Calculated properties

Boltzmann equation in the hybrid HSE06, with N's mass set to 28 gives YMoN$_{3}$ [C2/c, #15] (temperature: 300, mass of: N, mass: 28.0) a HSE06 Boltzmann-transport mean phonon thermal conductivity at 300 K with mass substitution on one element of 6.02 W m⁻¹ K⁻¹, a largest principal value of the HSE06 BTE lattice thermal conductivity tensor at 300 K after mass substitution on one element of 8.53 W m⁻¹ K⁻¹, a lowest directional κ$_{L}$ at 300 K from the HSE06 phonon Boltzmann transport equation with one element's mass modified of 4.42 W m⁻¹ K⁻¹, a lattice thermal conductivity anisotropy ratio κ$_{max}$/κ$_{min}$ at 300 K (BTE, HSE06, one element's mass changed) of 1.93, a HSE06-BTE mean phonon thermal conductivity κ$_{ph}$ at 300 K with no isotope disorder and the mass of one element substituted of 6.05 W m⁻¹ K⁻¹ and a mean relative phonon linewidth at 300 K (BTE, HSE06, one element's mass changed) of 1.46 %. r2SCAN+rVV10 predicts that Sr$_{4}$HfTi$_{3}$O$_{12}$ [Cmmm, #65] has a formation energy from the elements of -3.6 eV/atom. r2SCAN+U gives ZnNiAs$_{2}$O$_{7}$ [P2$_{1}$/c, #14] a theoretical E$_{g}$ (direct) of 3.12 eV. DFT (r2SCAN) gives YZr3N4 [Pm-3m] a line resistivity at 8 nm linewidth and 300 K (square cross-section, r2SCAN with any spin-orbit coupling correction) of 24.9 uOhm cm, a r2SCAN Drude scattering time τ of electrons at 300 K, including any SOC correction of 5.3 fs, a phonon-limited resistivity at 77 K from the Ziman formula (r2SCAN, including any spin-orbit correction) of 1.59 uOhm cm, a plasma energy ħω_p calculated with r2SCAN, including any SOC shift of 7.42 eV, a phonon-limited TCR at 300 K (r2SCAN, including any SOC correction) of 0.423 % per K and a maximum-to-minimum directional resistivity ratio of 1.00. In experiments on MoC (hexagonal), the resistivity is 50 μΩ cm. DFT-PBEsol gives gamma-MoC [P$\bar{6}$m2, #187] an electrical resistivity at 300 K of 8 uOhm cm. r2SCAN+rVV10 gives Hf$_{2}$(CN$_{2}$)N$_{2}$ [P$\bar{3}$m1, #164] a bulk modulus K of 183 GPa. DFT (r2SCAN) gives PdAuTe4 [P2/m] a root-mean-square band velocity at E$_{F}$ of 6.31 10⁵ m/s, a plasma frequency along the a axis of 4.38 eV, a plasma frequency for light polarized along b of 4.41 eV and an ω$_{p}$ (E ∥ c) of 4.06 eV. r2SCAN+rVV10 gives the (112) facet of CClF$_{3}$ [Cmc2$_{1}$, #36] a surface energy γ of 0.1 J/m2. As measured, Ta2N (phase not stated) has a resistivity of 263 μΩ cm (293 K). the Boltzmann equation for a metal (on r2SCAN's electron-phonon coupling, with PBEsol's spin-orbit correction) gives hexagonal Ta$_{2}$N [P$\bar{3}$1m, #162] a conduction-electron mean free path at 300 K calculated with r2SCAN plus any correction for spin-orbit interaction of 5.4 nm, a phonon contribution to the electrical resistivity at 300 K of 32.83 uOhm cm, a line resistivity at 8 nm linewidth and 300 K (square cross-section, r2SCAN with any spin-orbit coupling correction) of 29.3 uOhm cm, a r2SCAN Drude scattering time τ of electrons at 300 K, including any SOC correction of 9.9 fs, a ratio of worst-direction to best-direction resistivity in r2SCAN, after any SOC correction of 2.26 and a phonon-limited resistivity at 300 K along the most conductive direction (r2SCAN, with any spin-orbit correction) of 20.62 uOhm cm. optB86b-vdW predicts that Y4As3 [R-3m] has a formation energy from the elements of -1.4 eV/atom. DFT (r2SCAN) gives the (101) surface of Hf2Cr2C3 [C2/m] a work function φ of 3.9 eV. Boltzmann equation in r2SCAN+U predicts that Cs2NiO2 [I4/mmm] has a mean phonon Γ/ω (r2SCAN+U, 300 K) of 11.5 %. hybrid DFT (HSE06) predicts that LiCaBi [Pnma, #62] has a theoretical band gap of 1.1 eV. DFT (r2SCAN) predicts that Mg$_{3}$Al$_{14}$O$_{24}$ [Cm, #8] has a Λ$_{50}$ at 600 K (phonon BTE, r2SCAN) of 47.3 nm and a fractional four-phonon contribution to the inverse lifetime of heat-carrying phonons at 600 K from Boltzmann transport theory at the r2SCAN level of 4.9 %. r2SCANh gives Al$_{2}$Ge$_{2}$O$_{7}$ [C2/c, #15] (remark: without LO-TO splitting) a highest optical phonon frequency at Γ of 997 cm^-1. Boltzmann equation in r2SCAN predicts that Sr2ZnWO6 [I4/m] has an off-diagonal fraction κ$_{OD}$/κ$_{L}$ at 300 K (BTE, r2SCAN) of 30.91 %, a max/min LTC anisotropy at 300 K (DFT-r2SCAN + BTE) of 1.22, a minimum over directions of the r2SCAN lattice thermal conductivity (LTC) at 300 K of 1.59 W m⁻¹ K⁻¹, a mean fractional phonon linewidth at T = 300 K from r²SCAN Boltzmann transport calculations of 6.90 % and a directionally averaged lattice thermal conductivity κ$_{L}$ at 300 K from the r2SCAN phonon BTE of 1.71 W m⁻¹ K⁻¹. DFT (r2SCAN) predicts that AgMgInSe3 [C2221] (temperature: 300) has a κ$_{L}$,c(300 K) from DFT (r2SCAN) + phonon BTE of 1.41 W m⁻¹ K⁻¹ and a lattice thermal conductivity enhancement on isotopic purification at 300 K (r2SCAN) of 1.28 %. DFT (r2SCAN) gives the (023) facet of pseudobrookite Ga$_{2}$TiO$_{5}$ a surface energy γ of 1.0 J/m2. Meep, on r2SCAN gives LiPb$_{3}$O$_{6}$ [R3, #146] a wire-grid PER at 248 nm of 15.8 dB and a wire-grid polarizer transmittance at 248 nm of 51 %. In the lab, As2O3 (amorphous) shows a shear modulus of 4.5 GPa and a Young's modulus of 11.9 GPa. r2SCAN+rVV10 gives claudetite II (As2O3) [P21/c] a modulus of elasticity in shear of 14 GPa and a Young's modulus (Y) of 34 GPa. DFT (r2SCAN) gives Sc$_{2}$Zr$_{3}$N$_{4}$ [P$\bar{3}$m1, #164] a formation energy from the elements of -1.8 eV/atom. Boltzmann equation in r2SCAN, with Ba's mass set to 87.6 predicts that orthorhombic Ba2SiO4 [Pnma] (temperature: 300, mass of: Ba, mass: 87.6) has a coherence fraction κ$_{C}$/(κ$_{P}$ + κ$_{C}$) at 300 K from r2SCAN BTE calculations with one element's mass modified of 31.18 %, a four-phonon scattering fraction for heat-carrying modes at 300 K from the Boltzmann transport equation with r2SCAN and an altered atomic mass for one element of 22.5 %, a mean free path above which phonons carry half of the heat at 300 K (Boltzmann transport equation, r²SCAN, altered mass for one element) of 6.2 nm, a BTE-calculated LTC along the a axis at 300 K using r2SCAN with one element assigned a different mass of 1.46 W m⁻¹ K⁻¹, a b-axis lattice thermal conductivity at 300 K (BTE, r2SCAN) with the atomic mass of one element changed of 1.33 W m⁻¹ K⁻¹ and a r²SCAN Boltzmann transport lattice thermal conductivity κ$_{lat}$ along c at 300 K with an artificial mass for one element of 1.16 W m⁻¹ K⁻¹. phonons alone in r2SCAN, at 300 K gives YThN$_{2}$ [P4/mmm, #123] an electron MFP at 300 K from r²SCAN of 10.8 nm. When In4SnS8 (cubic, Fd-3m) is measured, the optical gap is 2.08 eV (powder, 298 K, diffuse reflectance Tauc plot). r2SCAN's bands with HSE06's correction to the gap (with spin-orbit coupling) predicts that In$_{4}$SnS$_{8}$ [R3m, #160] (temperature: 600, carriers: holes, doping: 19) has a theoretical E$_{g}$ (with SOC) of 1.33 eV. DFT-PBEsol predicts that Ir$_{3}$S$_{8}$ [R$\bar{3}$, #148] has a bulk modulus K of 120 GPa. In experiments on NiFe2O4 (inverse spinel, Fd-3m), the thermal conductivity is 3.8 W/(m K) (298 K, approximate value). r2SCAN+U gives NiFe$_{2}$O$_{4}$ [P4$_{1}$22, #91] (temperature: 300) (remark: without scattering by spins) a largest principal value of the r2SCAN+U BTE lattice thermal conductivity tensor at 300 K of 27.29 W m⁻¹ K⁻¹, an average lattice thermal conductivity of the isotopically pure crystal at 300 K (BTE, r2SCAN+U) of 27.09 W m⁻¹ K⁻¹, a lattice thermal conductivity along the a axis at 300 K from the Boltzmann transport equation with r2SCAN+U of 26.64 W m⁻¹ K⁻¹, a lattice thermal conductivity along the b axis at 300 K (BTE, r2SCAN+U) of 26.64 W m⁻¹ K⁻¹ and a phonon thermal conductivity in the c direction at 300 K from the BTE with r2SCAN+U force constants of 27.29 W m⁻¹ K⁻¹. Boltzmann equation in r2SCAN+rVV10 gives Zn$_{3}$BeTe$_{4}$ [P$\bar{4}$3m, #215] an off-diagonal fraction κ$_{OD}$/κ$_{L}$ at 300 K (BTE, r2SCAN) of 0.91 %, a max/min LTC anisotropy at 300 K (DFT-r2SCAN + BTE) of 1.00, a lowest principal lattice thermal conductivity at 300 K from the phonon Boltzmann equation with r2SCAN force constants of 16.45 W m⁻¹ K⁻¹, a mean fractional phonon linewidth at T = 300 K from r²SCAN Boltzmann transport calculations of 0.67 %, a directionally averaged lattice thermal conductivity κ$_{L}$ at 300 K from the r2SCAN phonon BTE of 16.45 W m⁻¹ K⁻¹ and an average κ$_{lat}$ (r2SCAN+vdW, 300 K, grain size 20 nm) of 2.83 W m⁻¹ K⁻¹. DFT (r2SCAN) predicts that AgHg$_{6}$F$_{12}$ [R$\bar{3}$, #148] has a mass per unit volume of 8.48 g cm⁻³, a formation energy ΔE$_{cp}$ relative to the most competing phases of 49 meV atom⁻¹, an E$_{coh}$ of 2.34 eV/atom and a N(E$_{F}$) of 0.07 per eV per atom. Kwant, on bands from HSE06 with spin-orbit coupling gives inverse spinel Zn$_{2}$SnO$_{4}$ [Imma, #74] (remark: or less) a J$_{peak}$ (forward tunnelling) of -6 log₁₀ of A/cm² and a tunneling current density at 0.3 V reverse bias of -6 log₁₀ of A/cm². r2SCAN+rVV10 gives ordered ZnSe$_{0.8}$S$_{0.2}$ [I$\bar{4}$, #82] a formation energy from the elements of -0.9 eV/atom. hybrid DFT (HSE06) predicts that La$_{6}$MoO$_{12}$ [R$\bar{3}$, #148] has a theoretical band gap of 3.9 eV. DFT (r2SCAN) predicts that Ti2TcIn [P4/mmm] has a mass per unit volume of 7.62 g cm⁻³, a formation energy ΔE$_{cp}$ relative to the most competing phases of -13 meV atom⁻¹, an E$_{coh}$ of 4.97 eV/atom and a N(E$_{F}$) of 0.33 per eV per atom.